Calculated properties

With DFT (PBEsol), we obtain for a Cr substitutional on Ta in Ta3Sn (space group Pm-3n) (1-in-24 replacement) a substitution energy E_sub of 0.56 eV. With DFT (LDA), we obtain for Bi substituting for Se (site 1 of 5) in Ge8SSe7 (space group Cm) (1 in 14) (remark: doubtful: it includes the strain energy of another functional's geometry) a substitution energy E_sub of 1.68 eV. Calculations on a Ge substitutional on Ni in δ-Al3Ni2 (space group P-3m1) (1-in-12 replacement) with hybrid DFT (HSE06) (remark: doubtful: it includes the strain energy of another functional's geometry) yield a substitution energy E_sub of 1.90 eV. With r2SCAN+D3(BJ), we obtain for a Sn substitutional on As (site 2 of 6) in In6AlAs6Sb (space group Cm) (1-in-18 replacement) (remark: doubtful: it includes the strain energy of another functional's geometry) a substitution energy E_sub of 1.55 eV.